1. tetragonal AlCuNiZn in No. 99, Sn(Al), 1 in 8: hybrid DFT (HSE06) density of states within about 0.4 eV of the Fermi level 0.259 states/eV per atom
2. tetragonal AgAl₂Ni₃ in No. 123: DFT (r2SCAN) volume 12.4 Å³ per atom
3. monoclinic GeI₄Pb in No. 12, Al(Pb), 16.7% Al: rVV10 net spin moment of the cell 1 μB, largest spin moment on one atom 0.388 μB
4. Tb2Ni2Sn in P4/mbm: v2-sregTM magnetic moment 2.43 μB per atom
5. tetragonal Al₄Au₃La₂Pt in No. 115: HISS density of states within about 0.4 eV of the Fermi level 0.434 states/eV per atom
6. tetragonal La₂S₂ScTe₂ in No. 139, Nᵢ×, 35-atom cell, from the pure elements: r²SCAN+SOC (remark: doubtful: it includes the strain energy of another functional's geometry) formation energy -2.18 eV
7. hexagonal Al₃PtTi₂ in No. 194: hybrid DFT (HSE06) calculated band gap 0.00 eV
8. tetragonal Ag₂Ta₃(110) slab in No. 139, 7.1 Å film: r²SCAN+SOC (remark: doubtful: it includes the strain energy of another functional's geometry) surface energy 2.02 J/m²
9. rutile iridium dioxide, Ru(Ir), 1 in 8: DFT (r2SCAN) density of states within about 0.4 eV of the Fermi level 0.463 states/eV per atom
10. orthorhombic I₅In₄Tl(100) slab in No. 71, 4.8 Å film: hybrid DFT (HSE06) calculated band gap 3.34 eV
11. tetragonal CFeY in No. 131, Sr(Y), 1 in 8: PBEsol+SOC density of states within about 0.4 eV of the Fermi level 0.871 states/eV per atom, largest spin moment on one atom 1.533 μB, largest orbital moment on one atom, in size 0.055 μB
12. monoclinic ordered Ge₀.₈Si₀.₂ in No. 8, Sn(Si) (site 2 of 2), 1 in 6: DFT-PBEsol substitution energy 0.21 eV
13. tetragonal Nb₅Ru₃ in No. 123, Vac(Ru)× (site 2 of 2), 32-atom cell: DFT-PBEsol density of states within about 0.4 eV of the Fermi level 1.017 states/eV per atom
14. orthorhombic Cu₂HgSe₂SiTe₂(110) slab in No. 42, 14.8 Å film: DFT (r2SCAN) surface energy 0.45 J/m²
15. tetragonal ordered MgSe₀.₅Te₀.₅(110) slab in No. 122, 13.1 Å film: MS-B86bl (remark: doubtful: it includes the strain energy of another functional's geometry) surface energy 0.35 J/m²
16. rhombohedral Bi₈Pd₃Pt in No. 148, Ag(Bi) (next to 1 Bi and 3 Pd), 1 in 16: r²SCAN+SOC density of states within about 0.4 eV of the Fermi level 0.453 states/eV per atom
17. Ga6Al2N5P3 in Pm, neutral Ga vacancy (site 2 of 6), 32-atom cell: DFT-PBEsol (remark: doubtful: the moment doesn't fit the electron count, so bands are partly filled on this k-mesh) calculated widest gap near the Fermi level 0.368 eV, calculated gap between filled and empty levels 0.000 eV
18. Ge5Si2C9 in P1, Sn substituting for Ge (site 2 of 5), 1 in 15: PET-OMAD-S (machine-learned potential) substitution energy 1.18 eV
19. orthorhombic NbSbZr in No. 62, Vac(Zr)×, 24-atom cell: DFT-PBEsol density of states within about 0.4 eV of the Fermi level 0.468 states/eV per atom
20. orthorhombic ordered Hf₀.₅Ti₀.₅N in No. 59: DFT (r2SCAN) lattice constant a 3.114 Å, lattice constant b 4.397 Å, lattice constant c 6.206 Å, density 9.940 g/cm³, mean distance to the nearest neighbour 2.162 Å, shortest distance between two atoms 2.136 Å
21. tetragonal CeSbSc in No. 139, Vac(Sc)×, 30-atom cell: DFT-PBEsol density of states within about 0.4 eV of the Fermi level 3.669 states/eV per atom, spin polarisation near the Fermi level 53.01 %, net spin moment of the cell 13.2 μB, largest spin moment on one atom 0.875 μB
22. trigonal Al₂InPSb₂(112̄0) slab in No. 156, 8.5 Å film: MS-B86bl ionization energy 4.93 eV
23. orthorhombic Pb₄S₂Se₃Sn₂Te in No. 38: MACE-MPA-0 (machine-learned potential) highest zone-centre vibration of the computed cell 204.0 cm⁻¹
24. rhombohedral Al₄AsInSb₄(112̄0) slab in No. 160, 6.5 Å film: DFT (r2SCAN) electron affinity 4.75 eV
25. MgZnGa in C2/m: DFT-PBEsol (remark: without LO-TO splitting) highest zone-center phonon 230 cm⁻¹
26. cubic Laves phase Co₂Nb, Lu(Nb), 1 in 8: HSE12s (remark: doubtful: the cell isn't fully relaxed) density of states within about 0.4 eV of the Fermi level 0.615 states/eV per atom, spin polarisation near the Fermi level -14.26 %, net spin moment of the cell 36.09 μB, largest spin moment on one atom 2.357 μB
27. tetragonal HfRh₆Sb in No. 123: DFT (r2SCAN) density of states within about 0.4 eV of the Fermi level 0.675 states/eV per atom
28. orthorhombic BaGa₄O₇ in No. 31, Al(Ga) (site 1 of 2), 1 in 16: r²SCAN+rVV10 substitution energy -3.01 eV
29. orthorhombic MoSi₆Zr₂ in No. 21, Vac(Si)× (next to 3 Mo, 5 Si and 2 Zr), 36-atom cell, from the pure elements: hybrid DFT (HSE06) (remark: doubtful: it includes the strain energy of another functional's geometry) formation energy 2.56 eV
30. tetragonal Cu₄Hf₃Sn₄ in No. 121, Vac(Cu)×, 33-atom cell, from the pure elements: DFT (LDA) (remark: doubtful: it includes the strain energy of another functional's geometry) formation energy 1.43 eV
31. hexagonal hafnium disilicide in No. 180: MS-B86bl calculated band gap 0.00 eV; vs experimental value: HfSi2 (Cmcm): band gap 0 eV (metallic, no gap)
32. hexagonal nickel(II) selenide(0001) slab in No. 176, 7.5 Å film: GAM (remark: doubtful: it includes the strain energy of another functional's geometry) surface energy 0.24 J/m²